Calculated properties

crystal & symmetry & system & functional & remark & result \\
\hline
Na$_2$Sc$_2$SeTe$_3$ & C2 & fixed Na$_2$Ga$_2$SeTe$_3$ cell & GGA-PBEsol & - & mean distance to the nearest neighbour 2.651 Å; mean distance from the Sc site to its 4 nearest neighbours 2.674 Å \\
SbSO & I4/mmm & uniaxial strain ∥ [110]: +2%, transverse dimensions constant & r²SCAN & - & mean distance to the nearest neighbour 2.210 Å; shortest distance from O to its first shell of neighbours 2.286 Å; longest distance from O to its first shell of neighbours 2.286 Å \\
ZrCuAg & P4/nmm & fixed ZrPdAg cell & r²SCAN & - & mean distance to the nearest neighbour 2.810 Å; mean distance from the Cu site to its 14 nearest neighbours 3.050 Å \\
HfZrS3Te & Cm & +1.5% biaxial strain in the (100) plane, other dimensions held & r2SCAN+D3(BJ) & - & mean distance to the nearest neighbour 2.606 Å; shortest distance from S to its first shell of neighbours 2.528 Å; longest distance from S to its first shell of neighbours 2.595 Å \\
La$_4$PAsSb$_2$ & P2/m & uniaxial strain ∥ [001]: +1%, transverse dimensions constant & r²SCAN & - & mean distance to the nearest neighbour 3.141 Å; shortest distance from As to its first shell of neighbours 3.118 Å; longest distance from As to its first shell of neighbours 3.134 Å \\
LiTiRuBi & F-43m & on the lattice of LiTiRuSb & r²SCAN & - & mean distance to the nearest neighbour 2.703 Å; mean distance from the Bi site to its 8 nearest neighbours 2.703 Å \\
Ti$_2$Ge$_5$C$_7$ & R3m & fixed Ti$_2$Si$_5$C$_7$ cell & HSE & - & mean distance to the nearest neighbour 1.919 Å; mean distance from the Ge site to its 4 nearest neighbours 1.918 Å \\
MgSe & R3m & uniaxial strain ∥ [1$\bar{1}$00]: +3%, transverse dimensions constant & r²SCAN & - & mean distance to the nearest neighbour 2.597 Å; shortest distance from Se to its first shell of neighbours 2.595 Å; longest distance from Se to its first shell of neighbours 2.616 Å \\
HgZn$_7$S$_6$Te$_2$ & P3m1 & +3% biaxial (0001) strain at constant perpendicular cell length & r²SCAN & - & mean distance to the nearest neighbour 2.414 Å; shortest distance from Te to its first shell of neighbours 2.594 Å; longest distance from Te to its first shell of neighbours 2.674 Å \\
alpha-GeTe & - & uniaxial strain ∥ [1$\bar{1}$00]: +1%, transverse dimensions constant & HSE & - & mean distance to the nearest neighbour 2.817 Å; shortest distance from Te to its first shell of neighbours 2.817 Å; longest distance from Te to its first shell of neighbours 3.288 Å \\
Ti$_2$Sn$_2$Te$_3$SSe$_4$ & P1 & sheared by +2.4% between the [010] and [001] axes & HSE & - & mean distance to the nearest neighbour 2.441 Å; shortest distance from S to its first shell of neighbours 2.262 Å; longest distance from S to its first shell of neighbours 2.428 Å \\
BaAl2O4 & P6322 & +3.6% shear strain between [1-100] and [0001] & r²SCAN & - & mean distance to the nearest neighbour 1.891 Å; shortest distance from Ba to its first shell of neighbours 2.750 Å; longest distance from Ba to its first shell of neighbours 3.166 Å \\
AuAs & Imma & on the lattice of AuP & GGA-PBEsol & doubtful & mean distance to the nearest neighbour 2.305 Å \\
ordered AlP$_{0.5}$As$_{0.5}$ & R$\bar{3}$m & +2.4% biaxial (0001) strain at constant perpendicular cell length & r²SCAN & - & mean distance to the nearest neighbour 2.595 Å; shortest distance from As to its first shell of neighbours 2.641 Å; longest distance from As to its first shell of neighbours 2.680 Å \\
Cs$_2$NaGaBr$_6$ & Fm$\bar{3}$m & fixed Cs$_2$NaInBr$_6$ cell & r²SCAN & - & mean distance to the nearest neighbour 2.894 Å; mean distance from the Ga site to its 6 nearest neighbours 2.573 Å \\
Nb$_2$C & P$\bar{3}$1m & fixed W$_2$C cell & r²SCAN & - & mean distance to the nearest neighbour 2.109 Å; mean distance from the Nb site to its 3 nearest neighbours 2.111 Å \\
K$_3$NaN$_4$Br$_2$ & Cm & fixed K$_3$NaN$_4$Cl$_2$ cell & r²SCAN & - & mean distance to the nearest neighbour 2.104 Å; mean distance from the Br site to its 6 nearest neighbours 3.085 Å \\
Gd$_3$ScO & Pm$\bar{3}$m & +2.4% biaxial (001) strain at constant perpendicular cell length & GGA-PBEsol & not the ground state & mean distance to the nearest neighbour 2.645 Å; shortest distance from Gd to its first shell of neighbours 2.413 Å; longest distance from Gd to its first shell of neighbours 2.471 Å \\
ordered Ba$_{0.5}$Sr$_{0.5}$Bi$_5$ & C2/m & sheared by +2.25% between the [010] and [100] axes & GGA-PBEsol & - & mean distance to the nearest neighbour 3.219 Å; shortest distance from Sr to its first shell of neighbours 3.443 Å; longest distance from Sr to its first shell of neighbours 4.159 Å \\
n = 2 Ruddlesden–Popper Sr$_3$Ti$_2$O$_7$ & - & sheared by +1.5% between the [100] and [001] axes & r²SCAN & - & mean distance to the nearest neighbour 2.107 Å; shortest distance from O to its first shell of neighbours 1.943 Å; longest distance from O to its first shell of neighbours 1.985 Å \\
GaNbO$_4$ & I$\bar{4}$ & fixed GaVO$_4$ cell & GGA-PBEsol & - & mean distance to the nearest neighbour 1.821 Å; mean distance from the Nb site to its 4 nearest neighbours 1.835 Å \\
TlInSeCl$_6$ & I$\bar{4}$ & uniaxial strain ∥ [001]: -2.4%, transverse dimensions constant & r²SCAN & - & mean distance to the nearest neighbour 2.643 Å; shortest distance from Tl to its first shell of neighbours 3.462 Å; longest distance from Tl to its first shell of neighbours 3.505 Å \\
3R-MoS$_2$ & - & uniaxial strain ∥ [0001]: +3%, transverse dimensions constant & r2SCAN+D3(BJ) & - & mean distance to the nearest neighbour 2.402 Å; shortest distance from Mo to its first shell of neighbours 2.402 Å; longest distance from Mo to its first shell of neighbours 2.403 Å \\
MgCd$_3$SeTe$_3$ & P3m1 & uniaxial strain ∥ [11$\bar{2}$0]: +1.5%, transverse dimensions constant & HSE & - & mean distance to the nearest neighbour 2.769 Å; shortest distance from Cd to its first shell of neighbours 2.674 Å; longest distance from Cd to its first shell of neighbours 2.857 Å \\
Tl$_4$Pt$_2$S$_2$TeSe & Cm & fixed Cs$_4$Pt$_2$S$_2$TeSe cell & GGA-PBEsol & - & mean distance to the nearest neighbour 2.693 Å; mean distance from the Tl site to its first shell of neighbours 3.607 Å \\
B$_2$NP & P$\bar{4}$m2 & +2.4% biaxial (110) strain at constant perpendicular cell length & r²SCAN & - & mean distance to the nearest neighbour 1.780 Å; shortest distance from B to its first shell of neighbours 1.703 Å; longest distance from B to its first shell of neighbours 1.914 Å \\
ZnTaVO6 & P1 & +3% biaxial strain in the (001) plane, other dimensions held & GGA-PBEsol & - & mean distance to the nearest neighbour 1.799 Å; shortest distance from Zn to its first shell of neighbours 1.902 Å; longest distance from Zn to its first shell of neighbours 2.009 Å \\
YRhPt & Imma & fixed LaRhPt cell & r²SCAN & - & mean distance to the nearest neighbour 2.882 Å; mean distance from the Y site to its 16 nearest neighbours 3.241 Å \\
ZrNbMoCu & F$\bar{4}$3m & fixed ZrNbMoIr cell & r²SCAN & - & mean distance to the nearest neighbour 2.809 Å; mean distance from the Cu site to its 8 nearest neighbours 2.809 Å \\
ZrRh2Li & P4/mmm & +3.6% shear strain between [110] and [001] & r²SCAN & - & mean distance to the nearest neighbour 2.670 Å; shortest distance from Zr to its first shell of neighbours 2.670 Å; longest distance from Zr to its first shell of neighbours 2.945 Å \\
LaOH & R$\bar{3}$m & fixed AcOH cell & r²SCAN & - & mean distance to the nearest neighbour 2.479 Å; mean distance from the La site to its 8 nearest neighbours 2.593 Å \\
CaAg2S2 & P-3m1 & on the lattice of SrAg2S2 & GGA-PBEsol & - & mean distance to the nearest neighbour 2.695 Å; mean distance from the Ca site to its 6 nearest neighbours 2.906 Å \\